* nevskite (BiSe) in P-3m1: HSE06 with spin-orbit coupling Eg (HSE06+SOC) 0.00 eV, topological gap (HSE06) 0.00 eV
* ordered Sr₀.₅Ca₀.₅In₂SbAs in P3̄m1: HSE06 with spin-orbit coupling Eg (HSE06+SOC) 0.17 eV, E_inv (HSE06, negative for inverted bands) 0.17 eV
* RaZrSe₃ in P6₃/mmc: HSE06 with spin-orbit coupling Eg (HSE06+SOC) 0.00 eV, E_inv (HSE06, negative for inverted bands) 0.01 eV
* RuPtSb₆ in C2/m: HSE06 with spin-orbit coupling Eg (HSE06+SOC) 0.11 eV, E_inv (HSE06, negative for inverted bands) 0.11 eV, topological gap (HSE06) 0.00 eV
* PbHgO₃ in R3̄c: HSE06 with spin-orbit coupling Eg (HSE06+SOC) 0.00 eV, E_inv (HSE06, negative for inverted bands) 0.22 eV
* Sr₂Pb in P6₃/mmc: HSE06 with spin-orbit coupling Eg (HSE06+SOC) 0.00 eV, E_inv (HSE06, negative for inverted bands) -1.41 eV, topological gap (HSE06) 0.00 eV
* KAuBiBr in P3̄m1: HSE06 with spin-orbit coupling Eg (HSE06+SOC) 0.92 eV, topological gap (HSE06) 0.92 eV
* BiInSe₂ in P6₃/mmc: HSE06 with spin-orbit coupling Eg (HSE06+SOC) 0.18 eV, E_inv (HSE06, negative for inverted bands) -4.80 eV, topological gap (HSE06) 0.00 eV